the La3Ta3N8 (010) surface (#7) was studied in DFT (r2SCAN) (remark: perhaps lowered by a distortion), where its surface energy equals 1.27 J/m2.

Within DFT (r2SCAN), the Ti4Re3Pd (421) surface (#123) is found to have a surface energy of 2.96 J/m2.

Within DFT (r2SCAN), the ZnGeN2 (112) surface (#115) is found to have a surface energy of 1.83 J/m2.

the V3Te2Br4 (0001) surface (#164) was studied in r²SCAN+rVV10, where its surface energy equals 0.12 J/m2.

The (010) surface of Be2BPN4 (Pc) was studied in DFT (r2SCAN), where its surface energy equals 1.42 J/m2.

Within r²SCAN+D4, the SbSeBr (001) surface (#11) is found to have a surface energy of 0.10 J/m2.

Within DFT (r2SCAN), the Ba2MgTe3 (102) surface (#62) is found to have a surface energy of 0.48 J/m2.

Within r²SCAN+rVV10, the RbReO4 (110) surface (#62) is found to have a surface energy of 0.26 J/m2.

the Ti2Ni3Sb3 (010) surface (#44) (spin polarisation off) was studied in DFT (r2SCAN), where its surface energy equals 1.27 J/m2.

Within DFT (r2SCAN), the (10-13) surface of Mn2Fe7Si3 (P3m1) is found to have a surface energy of 2.28 J/m2.

Within r²SCAN+U+rVV10, the MnIn2I4 (112) surface (#121) is found to have a surface energy of 0.15 J/m2.

the K15Ga7Al8O27(NH)(OH)F3 (010) surface (#1) was studied in DFT (r2SCAN), where its surface energy equals 0.92 J/m2.